Simulation summary

r2SCAN+rVV10 run on Si(110) slab with the remaining surface sites capped by H atoms, reaction SnCl3* + H* → SnCl2* + HCl(g) (elimination from an adsorbed fragment; the group's Cl leaves with the other site's H, and its Sn atom bonds to that site) at two bonded surface atoms (Ge-SnCl3 and Ge-H), simulation cell of area 1.25 nm² (remark: not checked against measurements) finished: ΔE_rxn (to separated products) = 2.11 eV, energy change to the adsorbed products, before desorption = 1.96 eV, ΔE_des (gaseous product) = 0.15 eV
harmonic transition-state theory on rev-vdW-DF2 run on the reaction Ru(CH2CHCHCH2)(PhEt)* → Ru(CH2CHCHCH)(PhEt)* + H* on Ru(10-15) precovered with 1.2 PhEt per nm², 1.69 nm² cell, PhEt: ethylbenzene (remark: this method missed its lab check on clean surfaces' barriers; may be too fast, as any rise to the separated fragments isn't counted) finished: log10 of the probability of reaction per impinging gas molecule at 300 °C, provided the layer does not block it = 0.0